Computed values

Calculations on a 4-cation-layer (10-10) free-standing slab of La2O3 in the hexagonal P-3m1 phase (planes indexed in a 3.9 × 3.9 × 6.1 Å lattice, (2×1) surface mesh, loading of 5 H2O/48 Å² on each face) with r2SCAN+rVV10 (remark: not checked against measurements; sensitive to the arrangement of H) yield a vacuum-level difference ΔE_vac between the two sides (absolute value) of 0.00 eV. With r2SCAN on r2SCAN+rVV10 geometries, we obtain for a free-standing (100) slab of tetragonal (P42/nmc) Hf0.5Zr0.5O2 with 8 cation layers (5 H2O adsorbed on each side of the slab per 37 Å² cell, Hf and Zr on alternating planes, indexed to a 3.6 × 3.6 × 5.2 Å bulk cell) (remark: not checked against measurements; it may have no barrier to the lower form; some molecules are loosely bound and turn easily; sensitive to the arrangement of H; only metastable) a vacuum-level difference ΔE_vac between the two sides (absolute value) of 0.02 eV.